Calculated properties

We ran r2SCAN meta-GGA on Rh2O3 [Pbcn] and found that its calculated direct gap Eg^dir is 0.98 eV. As measured, Rh2O3 (III, Pbca) has a band gap of 1.2 eV.
We ran Meep, on r²SCAN with the gap of HSE06 on ferric titanate [Cmc21, orthorhombic] and found that its contrast for dense lines and spaces on the mask is 99.9 % and its best focus (BF) difference between two pitches on the photomask is 8.8 nm.
When the (010) face of La2MgO6Sn [P21/c, monoclinic] is calculated with r2SCAN meta-GGA, the E_surf is 1.3 J/m².
When Tl2CeAg2S4 [C2/m] is calculated with AMSET (on HSE06's bands), the μe in the photodiode is 0.4 cm2/V·s and the hole drift mobility in the photodiode is 3.5 cm2/V·s.
When the (010) face of Ba2InSe5Y [Cmc21, orthorhombic] is calculated with r2SCAN meta-GGA, the E_surf is 0.4 J/m².
When AgGaPd2 [P4/mmm, tetragonal] is calculated with r2SCAN meta-GGA, the modulus of elasticity in shear is 46 GPa and the Young's modulus E is 125 GPa.
We ran r2SCAN meta-GGA on the (10-10) face of AlNiTh [P-62m, hexagonal] (treated as non-magnetic) and found that its E_surf is 1.6 J/m².
When the (113) face of O14P2Sr2Te2Zn3 [P21/c, monoclinic] is calculated with r2SCAN meta-GGA (remark: perhaps lowered by a distortion), the E_surf is 0.8 J/m².
We ran r²SCAN+rVV10 on Al2Te6Zn3 [C2, monoclinic] (temperature: 300) and found that its lattice thermal conductivity along [001] at 300 K obtained by solving the BTE with r2SCAN force constants is 6.42 W m⁻¹ K⁻¹.
When CaBi2Se4 [R-3m] (temperature: 300) is calculated with Boltzmann equation in PET-MAD, on a structure that the potential relaxed and DFT didn't, the Tr(κL)/3 at 300 K (BTE, ML interatomic potential) is 2.28 W m⁻¹ K⁻¹, the largest principal value of the lattice thermal conductivity tensor at 300 K (machine learning interatomic potential, phonon BTE) is 3.11 W m⁻¹ K⁻¹, the lowest principal lattice thermal conductivity (LTC) at 300 K from a phonon BTE calculation with a machine learning potential (MLP) is 0.64 W m⁻¹ K⁻¹, the lattice thermal conductivity anisotropy ratio κ_max/κ_min at 300 K (BTE, machine-learned potential) is 4.83, the mean lattice contribution to the thermal conductivity at 300 K with all elements monoisotopic (Boltzmann equation, machine-learnt potential) is 2.30 W m⁻¹ K⁻¹ and the mean ratio of phonon linewidth to phonon frequency at 300 K from the Boltzmann equation with MLIP force constants is 2.70 %.
We ran r²SCAN+rVV10 on Sc4SbTe3 [Cmmm] and found that its formation energy is -1.3 eV/atom.
When AsInSe [Pnma, orthorhombic] is calculated with r²SCAN's bands fitted to HSE06's (with spin-orbit coupling), the bandgap of the input band structure (HSE06 with SOC) is 1.22 eV.
We ran r2SCAN meta-GGA on CSb3Th5 [P63/mcm, hexagonal] and found that its magnetic moment is 0.0 μB per atom.
When the (170) surface of Hf2CuSi4 [Cmcm] is calculated with r²SCAN+rVV10, the work function φ is 4.5 eV.
We ran revTPSS on Heusler AlNi2Ta and found that its calculated Eg is 0.0 eV. In experiments on it, the band gap is 0 eV (Heusler, a metal, no gap).
When Cd5In2Te8 [I-4m2, tetragonal] is calculated with HSE06 hybrid DFT, the calculated direct gap Eg^dir is 1.45 eV.
We ran r2SCAN meta-GGA on CdCu2In2Se5 [C2221, orthorhombic] and found that its formation energy is -0.6 eV/atom.
We ran r2SCAN meta-GGA on Ga8Tb3 [Immm, orthorhombic] and found that its V/N is 20 Å³ per atom.
We ran r2SCAN meta-GGA on β-sodium gallate and found that its formation energy is -2.1 eV/atom.
When Mo5Ta3 [Immm, orthorhombic] is calculated with r2SCAN meta-GGA, the formation energy is -0.2 eV/atom.
When double perovskite Sr2AlTaO6 [Fm-3m] is calculated with r2SCAN meta-GGA, the incompressibility is 188 GPa.
When Co3Mn2Si [P63/mmc, hexagonal] is calculated with r2SCAN meta-GGA, the formation energy is -0.3 eV/atom.
We ran r2SCAN meta-GGA on the (011) face of Si4Y3Zn4 [Immm, orthorhombic] and found that its E_surf is 1.0 J/m².
We ran r²SCAN's bands fitted to HSE06's (with spin-orbit coupling) on K2MgSnTe4 [I-42m] and found that its bandgap of the input band structure (HSE06 with SOC) is 1.47 eV.
When ErI6Na3 [C2, monoclinic] is calculated with r²SCAN+rVV10, the frequency of the softest optical mode at the Brillouin-zone center is 35 cm-1, the maximum phonon frequency ω_max at Γ (with NAC) is 178 cm-1 and the average polar-mode frequency ⟨ω⟩ is 112 cm-1.
When luzonite-type InGa3P4 [P-43m] is calculated with r2SCAN meta-GGA, the mass density is 4.31 g/cm^3, the decomposition energy ΔEd (compound minus competing phases) is 25 meV atom⁻¹ and the energy of cohesion is 3.52 eV/atom.
When Li7O6Ta [R3, rhombohedral] is calculated with r2SCAN meta-GGA, the calculated direct gap Eg^dir is 5.22 eV.
We ran HSE06, with r²SCAN's spin-orbit correction on platinum pernitride [Pa-3, cubic] and found that its calculated photodiode band gap is 2.44 eV.
We ran r2SCAN meta-GGA on MnFe2Ga3 [Cmmm] and found that its formation energy is -0.2 eV/atom.
We ran r2SCAN meta-GGA on Zr5In4Al [P4/mmm] and found that its red-green coordinate a* minus yellow-blue coordinate b* is 2.3.
When nickel(II) arsenate [Cmce, orthorhombic] is calculated with Boltzmann equation in r²SCAN+U, the relative contribution of phonon coherences to the lattice thermal conductivity at 300 K (BTE, r2SCAN+U) is 3.00 % and the r2SCAN+U BTE mode-averaged phonon linewidth normalized by frequency at 300 K is 1.30 %.
We ran HSE06 hybrid DFT on Zn3TeS2 [Cc] and found that its calculated direct gap Eg^dir is 2.50 eV, its mass density is 4.74 g/cm^3 and its decomposition energy ΔEd (compound minus competing phases) is 41 meV atom⁻¹.